Calculated properties

Gd1 Rh2 Si2 (space group #139)
functional: PBE+D3
cell volume per atom: 16.1 Å^3/atom

α-Bi₂Mo₃O₁₂
functional: PBE0
formation enthalpy: -1.73 eV atom⁻¹